| Compound | Symmetry | Case | Functional | Remark | Result | measured |
|---|---|---|---|---|---|---|
| ordered In₀.₃₇₅Ga₀.₁₂₅Al₀.₅P | No. 6 | neutral phosphorus monovacancy (V_{P}) (site 3 of 8), 32 atoms/cell | LDA | - | calculated widest gap near the Fermi level 0.489 eV; calculated gap between filled and empty levels 0.000 eV | - |
| CuIn₅S₄Se₄ | No. 111 | neutral indium monovacancy (V_{In}) (next to 4 Se), 28 atoms/cell | r²SCANh | doubtful | calculated widest gap near the Fermi level 0.316 eV | CuIn5S4Se4 (phase not stated): band gap 1.3 eV (film, spray-pyrolysed) |